| formula | case | theory | remark | density of atomic contacts across the interface between film-side Zr and electrode-side Ru [per nm²] | minimum distance between Zr in the film and Ru in the electrode [Å] | average length of interfacial contacts between Zr atoms of the film and Ru atoms of the electrode [Å] | density of atomic contacts across the interface between film-side Hf and electrode-side Ru [per nm²] | minimum distance between Hf in the film and Ru in the electrode [Å] | average length of interfacial contacts between Hf atoms of the film and Ru atoms of the electrode [Å] |
|---|---|---|---|---|---|---|---|---|---|
| RuAl/Hf$_{0.5}$Zr$_{0.5}$O$_{2}$/RuAl capacitor (polar Pca2_1 (001) film, (110) electrodes, short-circuited) | 4 cation planes thick, ordered alloy, CsCl-type RuAl strained to fit the film, abrupt single-domain model, polarization counted from cubic fluorite, at the interface that the polarization points away from | r2SCAN+rVV10 | not checked against measurements | 6.3 | 2.72 | 3.27 | 6.3 | 2.76 | 3.32 |